Calculated properties

Calculations on the (10-10) surface of Ti3In3Al2 in P-62m (6.4 Å film) with PET-OMat-S (machine-learned potential) yield a surface energy per unit area of 1.21 J m-2.
Calculations on the (110) surface of Hf5Fe4Al in P4/mmm (8.8 Å film) with PET-OMat-S (machine-learned potential) yield a surface energy per unit area of 1.91 J m-2.
Calculations on the (10-10) surface of Ca2HfIr3 in P63/mmc (9.8 Å film) with PET-OMat-S (machine-learned potential) yield a surface energy per unit area of 1.21 J m-2.
Calculations on the (010) surface of Ti₆C₅O in C2/m, monoclinic (9.1 Å thin film) with PBEsol yield a surface energy per unit area of 4.28 J m-2.
Calculations on the (010) surface of In₂CrTeO₈ in Cmmm, orthorhombic (3.4 Å thin film) with r2SCAN yield a surface energy per unit area of 0.92 J m-2.
With MACE-MPA-0 (machine-learned potential), we obtain for the (100) surface of SrPd2Al in Pmmn (8.6 Å film) a surface energy per unit area of 0.91 J m-2.
Calculations on the (110) surface of Co₃Ni₂Si₅ in P4/mmm, tetragonal (5.9 Å thin film) with r2SCAN yield a surface energy per unit area of 0.79 J m-2.
Calculations on the (010) surface of CdHg2S3 in Imm2 (12.4 Å film) with Stillinger-Weber (force field) yield a surface energy per unit area of 0.66 J m-2.
With HSE06, we obtain for the (112̄0) surface of ZnAlSbTe in R3m, rhombohedral (4.3 Å thin film) a surface energy per unit area of 0.37 J m-2.
With LDA, we obtain for the (100) surface of YBiV₂O₈ in I4̄m2, tetragonal (10.8 Å thin film) (remark: doubtful: it includes the strain energy of another functional's geometry) a surface energy per unit area of 0.58 J m-2.
With HSE06, we obtain for the (112̄0) surface of KLuO₂ in R3̄m, rhombohedral (8.4 Å thin film) a surface energy per unit area of 1.24 J m-2.
Calculations on the (100) surface of YScAs in P4/nmm (10.2 Å film) with PBEsol yield a surface energy per unit area of 1.34 J m-2.